Crystal & Space group & System & Theory & Remark & Result \\
\hline
gamma-Ge3N4 & Fd-3m & - & v2-sregTM & - & calculated band gap 2.40 eV \\
Nb3S4 & P6_3/m, No. 176 & lithium-for-niobium substitution, 1 in 12 & DFT-LDA & - & density of states within about 0.4 eV of the Fermi energy 0.418 states/eV per atom \\
Ru2Co2PtAl5 & P4mm & neutral Al vacancy (site 1 of 5), 40-atom cell & r²SCAN & doubtful & net spin magnetisation per cell 1.624 μB \\
Sr3Ga3N5 & P-1 & O substituting for N (site 2 of 5), 1 in 20 & GGA-PBEsol & - & calculated largest gap near EF 1.328 eV; calculated occupied-unoccupied gap 0.000 eV \\
ZnMg7SeTe7 & Pmm2, No. 25 & - & HSE & - & volume per atom 32.2 Å^3/atom \\
GaCuPd4As & P4/mmm, No. 123 & - & EV93 & - & density of states within about 0.4 eV of the Fermi energy 0.417 states/eV per atom \\
WV3Ti2 & R-3m, No. 166 & - & HSE12s & doubtful: it relaxed to a cell whose proportions differ from the given one's by over 8% & density of states within about 0.4 eV of the Fermi energy 1.461 states/eV per atom \\
WTa2HfSi2 & Fmm2, No. 42 & - & GGA-PBEsol & - & density of states within about 0.4 eV of the Fermi energy 0.607 states/eV per atom \\
Ga6CuPd5 & Cmmm, No. 65 & (010) surface, 13.0 Å film & r²SCAN & - & specific surface energy 0.87 J m⁻² \\
SnPb2S3 & Pmmn, No. 59 & (100) surface, 12.4 Å film & GGA-PBEsol & - & electron affinity χ 3.63 eV \\
ZrHf2S4Se2 & Cm, No. 8 & two-dimensional structure, 2 layers & HSE06+D3 & - & mean distance to the closest neighbouring atom 2.562 angstrom; vertical distance between the top and bottom atoms 9.240 angstrom; average spacing between neighboring layers 6.193 angstrom \\
Tl3Sb2AsTe6 & C2/m, No. 12 & - & r²SCAN & - & volume per atom 33.1 Å^3/atom \\